Formula; Symmetry; Case; Method; Calculated band-gap energy [eV]
HgCd₄SSe₄; R3m, #160; using the HgZn₄SSe₄ cell parameters; PBEsol; 0.3
InGa₂N₂As; Imm2, #44; +1.5% (001) biaxial strain; LDA; 0.0
KAl₂F₇; Cmmm, #65; -; DD-r2SCANH+SOC; 12.9
La₄Ni₂Zn₂BC; I4/mmm, #139; -; optB86b-vdW; 0.0
VPd₂Ag; P4/mmm, #123; -; HISS; 0.0
CsCaBr₂Cl; Cmmm, #65; -; DD-r2SCANH; 7.7
CsGeSbI₆; P312, #149; -; PBEsol; 2.3
PbCd₃S₄; Cm, #8; +1% (100) biaxial strain; HSE06; 1.9
ScRu₂Ga; Fm3̄m, #225; using the ScCu₂Ga cell parameters; PBEsol+DMFT; 0.0
CaAg₂SnTe₄; I4̄2m, #121; -; r2SCAN0; 2.2
BeHg₃Te₄; P4̄3m, #215; -; optB88-vdW; 0.0
cubic perovskite AgTaO₃; -; -; HSE06; 3.4